Task: estimate the DFT (r2SCAN) result for KAgO (I4/mmm).
Answer: crystal density 4.11 g/cm^3 and cohesive energy per atom 3.07 eV atom⁻¹
In the lab, KAgO (tetragonal, I-4) shows a density of 4.04 g/cm³ (X-ray density).

Task: estimate the DFT (r2SCAN) result for LaBiSe (P4/nmm).
Answer: cell volume per atom 30 Å³ per atom

Task: estimate the DFT-PBEsol result for NaPtH3 (Pm-3m).
Answer: cell volume per atom 9 Å³ per atom

Task: estimate the anisotropic Eliashberg theory in PBEsol result for ordered ZrAs₀.₅P₀.₅ (R-3m).
Answer: Tc (aniso. Eliashberg) 1.0 K